DFT results

HSE06 predicts that the BaCrS₂(1 0 0) surface in No. 129 (11.4 Å film) has a maximum local spin moment of 3.592 Bohr magnetons.
r2SCAN predicts that La₅CS₄ in No. 87 has an E_form of -2.03 eV per atom.
AM05 predicts that VWSn in No. 139 has a calculated band-gap energy of 0.00 eV.
PBEsol predicts that Fe substituting for Mn (14-fold site) in ThMn12 in I4/mmm (1 in 24) (remark: doubtful: the cells may be in different spin or electronic states, so their differences needn't come from the stated change) has a density of states within about 0.4 eV of the Fermi energy of 1.383 states/eV per atom, a spin polarisation near the Fermi level of -1.05 %, a net spin magnetization integrated over the cell of 0.588 Bohr magnetons and a maximum local spin moment of 1.361 Bohr magnetons.
rVV10 gives a neutral As vacancy in Hg3As2Cl2 in P-1 (35-atom cell, from the pure elements) a ΔE_f of 1.07 eV.
HISS+SOC predicts that the CsO₃Br(11-20) surface in No. 160 (9.7 Å film) has a calculated smallest valence-to-conduction band gap at the same k-point of 6.836 eV.
HSE06+D3(BJ) gives B substituting for Cu in CuSiO3 in Pmma (1 in 8) (remark: not the ground state) a calculated E_LUMO − E_HOMO of 1.449 eV, a net spin magnetization integrated over the cell of 6 Bohr magnetons and a maximum local spin moment of 0.776 Bohr magnetons.
optPBE-vdW gives Zn5Te2SSe2 in P1 a calculated widest gap in the density of states around E_F of 1.264 eV and a calculated E_LUMO − E_HOMO of 1.264 eV.
HSE06 predicts that the (100) surface of HfNi2B2 in I4/mmm (8.5 Å film) has a density of states within about 0.2 eV of the Fermi energy of 0.497 states/eV per atom.
PBEsol gives Hf₂CoAu in No. 11 a frequency of the lowest Γ-point optical mode (negative values denote imaginary frequencies) of 59.42 cm-1.
vdW-DF3-opt1 gives Pd₂Se₃S in No. 164 (remark: doubtful: it includes the strain energy of another functional's geometry) an excess enthalpy over a mechanical mixture of P-3m1 PdSe₂ and P-3m1 PdS₂ of 2.205 meV/atom.
HSE06+D3(BJ) gives ZrI₂Cl in No. 38 (remark: doubtful) a calculated widest gap in the density of states around E_F of 0.901 eV.
HSE06 gives a neutral Ti vacancy (next to 1 C and 5 N) in Ti2NbCN2 in I4mm (54-atom cell, from the pure elements) (remark: doubtful: it includes the strain energy of another functional's geometry) a ΔE_f of 3.88 eV.
PBEsol predicts that the Fe₃Si₄(0 0 1) surface in No. 12 (13.3 Å film) has a ⟨d_NN⟩ of 2.278 angstrom, a distance between the top and bottom atomic planes of the slab of 11.82 angstrom and a shortest interatomic distance of 2.215 angstrom.
PBEsol gives the Nb₂WTiO₈(0 1 0) surface in No. 65 (6.9 Å film) a density of states within about 0.2 eV of the Fermi energy of 0.718 states/eV per atom.
LDA gives Co substituting for Ni in Pu2Ni2Sn in P4/mbm (25% Co) (remark: not the ground state; doubtful) a density of states within about 0.4 eV of the Fermi energy of 2.691 states/eV per atom, a spin polarisation near the Fermi level of 77.11 %, a net spin magnetization integrated over the cell of 19.2 Bohr magnetons and a maximum local spin moment of 4.875 Bohr magnetons.
r2SCAN+rVV10 gives the Ga₂AlBAs₄(0 1 0) surface in No. 8 (7.7 Å film) a CBM depth below vacuum of 4.28 eV.
r2SCAN-L gives vanadium-site Ta (next to 8 Mo and 6 V) in VMo in No. 59 (6.25% Ta) a density of states within about 0.4 eV of the Fermi energy of 0.871 states/eV per atom.
HSE06 predicts that RuRh2Co in P4/mmm has a total magnetic moment per atom of 0.67 μB/atom.
AM05 gives Ru-site Ir in MgSc₃Ru₂ in No. 123 (1 in 8) a density of states within about 0.4 eV of the Fermi energy of 0.537 states/eV per atom.
rVV10 predicts that Ca₂HgI₄ in No. 166 has an average volume per atom of 40.3 Å³ per atom.
r2SCAN predicts that Sc-site Lu in Sc₄TiAl₃ in No. 123 (1 in 16) has a substitution energy of 0.19 eV.
r2SCAN predicts that Hf4MoPd3 in P4/mmm has an E_form of -0.51 eV per atom.
PBEsol predicts that PtNi2Sn4 in R-3m has a density of states within about 0.2 eV of the Fermi energy of 0.342 states/eV per atom, a G_VRH of 52.00 GPa, a modulus of elasticity (Hill average) of 136.0 GPa, an elastic stiffness c11 of 176.3 GPa, an elastic stiffness c12 of 97.65 GPa and an elastic stiffness c13 of 75.86 GPa.